Simulation summary

compound	case	method	result
fluorinated monoclinic HfO2(001), with 7.6 bridging F per nm²	recoil ejection of O from the surface, kick along the outward normal to the O atom, which has 2 O-Hf bonds to the surface and lies 0.21 Å below the highest atom, 1.06 nm² cell at 0 K, one trajectory after a recoil of 10.74 eV	r2SCAN molecular dynamics	force pulling the O back (at 65.53 fs) 0.21 eV/Å
rearranged form of bare β-Ga2O3(010)	recoil ejection of O from the surface, kick along the outward normal to the O atom, which has 2 O-Ga bonds to the surface and is outermost, 1.37 nm² cell at 0 K, one trajectory after a recoil of 8.276 eV	r2SCAN molecular dynamics	force pulling the O back (at 73.04 fs) 0.39 eV/Å